First-principles data

With DFT-r2SCAN, we obtain for Cs3RbCd4O2Se4 (P1) an electron band mass of 0.24 m0.